Crystal	Symmetry	Theory	Formation energy [eV/atom]
Cu3GeS4	I-42m	HSE06	-0.4